Compound & Symmetry & Case & Method & Remark & Result \\
\hline
U3O8 & Cmcm & Er substituting for U (site 1 of 3), 1 in 12 & DFT-PBEsol & doubtful & total spin magnetic moment of the cell 7.52 μ_B; maximum local spin moment 2.715 μ_B \\
S8V5 & C2/m, No. 12 & Cu substitutional on S (Cu_S) (site 2 of 3), 1 of 16 replaced & r2SCAN+rVV10 & - & total spin magnetic moment of the cell 19 μ_B; maximum local spin moment 1.992 μ_B \\
BaO9Si4 & P-6c2, No. 188 & Re substitutional on Si (Re_Si) (4-fold site), 1 of 8 replaced & MS1 & - & total spin magnetic moment of the cell 0.999 μ_B; maximum local spin moment 0.840 μ_B \\
CrInS3 & - & Cl substitutional on S (Cl_S) (next to 1 Cr and 2 In) in a sheet, 1 of 12 replaced & DFT-r2SCAN & - & total spin magnetic moment of the cell 13 μ_B; maximum local spin moment 3.462 μ_B \\
As5Ga2In4P & Pm, No. 6 & neutral As vacancy (V_As) (site 3 of 5), 24-atom supercell & DFT-PBEsol & doubtful & total spin magnetic moment of the cell 0.405 μ_B; maximum local spin moment 0.042 μ_B \\
AcNa2S4Y & P2/m, No. 10 & neutral Ac vacancy (V_Ac), 32-atom supercell & DFT-r2SCAN & - & total spin magnetic moment of the cell 3 μ_B; maximum local spin moment 0.425 μ_B \\
MgCuVO4 & Cmcm & P substituting for O (4-fold site), 1 in 16 & r2SCAN+rVV10 & - & total spin magnetic moment of the cell 1 μ_B; maximum local spin moment 0.243 μ_B \\
AlFe4W & F-43m, No. 216 & Sn substitutional on Al (Sn_Al), 1 of 4 replaced & DFT-r2SCAN & doubtful: two programs disagree under PBEsol & total spin magnetic moment of the cell 34.31 μ_B \\
O3PdTe & P21/m, No. 11 & N substitutional on O (N_O) (3-fold site), 1 of 18 replaced & rVV10 & - & total spin magnetic moment of the cell 1 μ_B; maximum local spin moment 0.358 μ_B \\
IORb3 & P63/mmc, No. 194 & neutral I vacancy (V_I), 30-atom supercell & LAK & doubtful: the run may have ended in a false, metastable or unconverged electronic or spin state & total spin magnetic moment of the cell 0.000 μ_B; maximum local spin moment 0.000 μ_B \\
CrNbCN & P4/mmm & neutral Cr-on-Nb antisite, 32-atom cell & HSEsol & - & total spin magnetic moment of the cell 2.798 μ_B; maximum local spin moment 2.684 μ_B \\
Al2Ga3InN6 & P31m, No. 157 & C substitutional on N (C_N) (next to 1 Al and 3 Ga), 1 of 18 replaced & r2SCAN+D4 & - & total spin magnetic moment of the cell 0.982 μ_B; maximum local spin moment 0.230 μ_B \\
I4K2Te & I4/mmm, No. 139 & Se substitutional on I (Se_I), 1 of 16 replaced & DFT-PBEsol & - & total spin magnetic moment of the cell 0.999 μ_B; maximum local spin moment 0.239 μ_B \\
LiNbO3-type MgO3Ti & R3c, No. 161 & Er substitutional on Mg (Er_Mg), 1 of 8 replaced & DFT-r2SCAN & - & total spin magnetic moment of the cell 2 μ_B; maximum local spin moment 2.648 μ_B \\
At4Hf & P-1, No. 2 & neutral At vacancy (V_At) (2-fold site), 30-atom supercell & r2SCAN+D3(BJ) & - & total spin magnetic moment of the cell 1 μ_B; maximum local spin moment 0.310 μ_B \\
zircon O4ScV & - & Te substitutional on Sc (Te_Sc), 1 of 8 replaced & r2SCAN+rVV10 & - & total spin magnetic moment of the cell 1 μ_B; maximum local spin moment 0.702 μ_B \\